Calculated properties

We ran PBEsol on r2SCAN+rVV10 geometries on a perovskite cell of 8 SrTiO3 units with co-substitution of 2 Sr by La and 2 Ti by Sc (Cc (No. 9), one stress-free SQS cell, pseudocubic setting with a ≤ b ≤ c) (remark: not checked against measurements) and found that its average BEC of La along a is 4.07 e, its mean Born charge of lanthanum in the b direction is 4.07 e, its mean Z*_cc(La) is 4.34 e, its average BEC of Sr along a is 2.60 e, its mean Born charge of strontium in the b direction is 2.60 e and its mean Z*_cc(Sr) is 2.53 e.
We ran PBEsol on r2SCAN+rVV10 geometries on perovskite LaScO3 ((110) film at 0% biaxial strain, space group P-1, pseudocubic axes a ≤ b) (remark: not checked against measurements) and found that its average BEC of La along a is 3.96 e, its mean Born charge of lanthanum in the b direction is 4.32 e, its mean Z*_cc(La) is 4.32 e, its average BEC of Sc along a is 4.04 e, its mean Born charge of scandium in the b direction is 4.05 e and its mean Z*_cc(Sc) is 4.06 e.